Ta4N5 in I4/m by rev-vdW-DF2 -> highest phonon frequency, without LO-TO splitting 711 cm-1, zero-point energy 0.068 eV/atom, vibrational entropy at 298 K per mole of formula units 185.6 J/(mol K)
low quartz (SiO₂), vacancy-As pair (V_{O}–As_{Si}), spin state with total moment 1 μB for defect charge 0 and 0 μB for defect charge -1 by DD-r²SCAN (remark: such values missed their lab check) -> relaxation energy (charge 0, from the geometry of charge -1) 1.72 eV, Huang Rhys factor (charge 0, from the geometry of charge -1) 74, effective phonon energy (charge 0, along the 0/-1 configuration coordinate) 19 meV, relaxation energy (charge -1, from the geometry of charge 0) 1.77 eV, Huang Rhys factor (charge -1, from the geometry of charge 0) 66, effective phonon energy (charge -1, along the 0/-1 configuration coordinate) 23 meV
the reaction MoH2(cyclo[CCHCHCHCH])(Cp)* → MoH2(Cp)* + cyclo[CCHCHCHCH]* on Si-terminated tetragonal MoSi2(112) by rev-vdW-DF2 (remark: this method puts whole depositions too far uphill) -> reaction energy (each species adsorbed separately) -0.37 eV
a shorted capacitor of wurtzite GaN (0001) between O-ended IrO2(101) electrodes, 8 cation planes thick, rutile IrO2 strained to fit the film, single domain, at the interface that the polarization points away from by r²SCAN+rVV10 (remark: not checked against measurements; the electrode is strained by up to 5.6%; an interface reacted) -> distance from the film's outermost cations to the electrode's first plane 1.95 Å, buckling of the electrode's first plane 0.49 Å, Bader charge of the nearer half of the electrode -0.71 e/nm², mean Bader charge of the film's outermost N -1.16 e, greatest height of the film's N beyond its outermost cations 0.96 Å
hydroxyl-covered (0001) face of alpha-Al₂O₃ with 15.3 bridged OH groups/nm², band of the symmetric Al-O stretch of O bonded to two Al and Hf (mixed with the Hf-O stretch of O bonded to two Al and Hf; skeletal bend at Al bonded to six O; one mode per cell) at the reacting site after the step O-H* + Hf(OMe)4 → O-Hf(OMe)3* + MeOH, 1.4 nm² surface cell by rev-vdW-DF2 (remark: such values missed their lab check in r2SCAN+rVV10; the product may have lower forms; less sure, as it couples to atoms that were held) -> harmonic wavenumber 749 cm-1
the aqueous cleavage of the Si-O bond of Si(OH)2-O in the ring Si(OH)2O(SiH2O)4 (a cluster model of SiO2) by acid hydrolysis with H3O⁺, 3 further explicit waters, etchant at 1 mol/L, associative path by ωB97M-V/SMD//B3LYP-D4 (remark: this method missed its lab check; probably too high, as the hydronium must stay beside the bond) -> gas-phase electronic part of the Gibbs energy barrier at 25 °C -13.6 kJ/mol, continuum solvation part of the Gibbs energy barrier at 25 °C 30.3 kJ/mol, zero-point part of the Gibbs energy barrier at 25 °C 7.0 kJ/mol, thermal enthalpy part of the Gibbs energy barrier at 25 °C -5.9 kJ/mol, entropic (-TΔS) part of the Gibbs energy barrier at 25 °C 69.5 kJ/mol
clean (111) facet of Pt, (benzene)(1,3-cyclohexadiene)ruthenium adsorbed, surface cell area 1.07 nm² by r²SCAN+rVV10 (remark: a lower, reacted state exists; its electronic state is in doubt) -> change in the cell's dipole moment on adsorption (positive if its positive end points outward) 1.59 e Å, change in work function on adsorption -2.71 eV, zero-point correction to the adsorption energy -0.04 eV, harmonic entropy of adsorption (250 °C, 1 bar) -207 J/(mol K)
rutile TiO2 in P42/mnm, interstitial H, charge +1, Cs symmetry, local vibrational mode: the highest of 2, mainly a stretch of O-H by PBEsol at r²SCAN's lattice (remark: the perfect host has unstable modes in r2SCAN) -> harmonic wavenumber 3327 cm-1
MoN in Pnma, Mo-site Ag by PBEsol on r²SCAN geometries (remark: not checked against measurements; the perfect host can distort, which makes this less sure) -> solution energy (against bulk Ag and bulk Mo) 3.76 eV
beta-Si3N4 in P63/m, Ge on N's site, charge +3, on the N site with 3 Si at 1.73 to 1.74 Å, atom: Si with 3 N at 1.71 to 1.75 Å, 1.7 Å from the defect by r²SCAN ΔSCF (remark: such values missed their lab check; the frozen core may make Si's shifts 10 to 20% too large) -> core-level Si 2p binding-energy shift (relative to the perfect crystal) 0.89 eV, initial-state part of the Si 2p shift (relative to the perfect crystal) 1.57 eV, final-state (screening) part of the Si 2p shift (relative to the perfect crystal) -0.68 eV
GaN, B-As pair (B_{Ga}–As_{N}), lowest formation energy configuration for each q by HSE (remark: not checked against measurements) -> relaxation volume (charge +1, Fermi level at the valence band top) 5.0 Å³, relaxation volume (charge +1, Fermi level at the conduction band bottom) 11.1 Å³, slope of the formation energy with tensile biaxial strain in the (001) plane (charge +1, Fermi level at the valence band top) -111 meV/%, slope of the formation energy with tensile strain under uniaxial stress along [100] (charge +1, Fermi level at the valence band top, minimum over orientations) -46 meV/%, slope of the formation energy with tensile strain under uniaxial stress along [100] (charge +1, Fermi level at the valence band top, maximum over orientations) -22 meV/%
Cu, substitutional Ti by RPBE (remark: the same calculation in PBEsol missed its lab check) -> isotropic principal value of the elastic dipole (positive if it expands the crystal) 3.9 eV
isolated neutral O–Ti atom pair, lowest-energy electronic solution found, vs. two non-interacting atoms by scalar-relativistic r²SCAN (remark: not checked against measurements) -> interaction energy (0.125 Å apart) 8871.9 eV, interaction energy (0.15 Å apart) 6498.7 eV, interaction energy (0.2 Å apart) 3766.3 eV, interaction energy (0.25 Å apart) 2343.2 eV, interaction energy (0.3 Å apart) 1550.3 eV, interaction energy (0.35 Å apart) 1082.6 eV
low-density non-crystalline InGaZnO₄ (mass density 4.75 g/cm³), O atom (bonded to 2 In and 1 Ga; 3.16 Å from the defect) at an O vacancy holding two H (charge +2; as one H on metal and a hydroxyl; the missing O was bonded to 1 In, 1 Ga and 1 Zn; nearest metals Ga at 1.8 Å, In at 2.1 Å, Zn at 2.6 Å, Ga at 3.1 Å and Zn at 3.8 Å) by LAK on r²SCAN geometries (remark: such values missed their lab check; a learned potential made the glass; the sign means little, as η is near 1) -> quadrupole coupling C_Q of ¹⁷O 4.21 MHz
In₂O₃ in the amorphous state, O atom (bonded to 3 In; 3.31 Å from the defect) at interstitial H (charge +1; as a hydroxyl; nearest metals In at 2.7 Å, In at 2.7 Å, In at 2.7 Å, In at 2.8 Å and In at 2.9 Å) by HSE06 on r²SCAN geometries (remark: such values missed their lab check; a learned potential made the glass) -> quadrupole coupling C_Q of ¹⁷O 5.44 MHz
p(2×2) asymmetric-dimer structure of clean Si(100), reaction SiCl4 → SiCl3* + Cl*, surface cell area 1.18 nm² by r²SCAN+rVV10 (remark: this method missed its lab check on barriers; a lower path may exist; the path was followed in a higher electronic state) -> activation barrier (from the adsorbed state) 0.35 eV, transition-state energy (relative to the separated reactants) -0.07 eV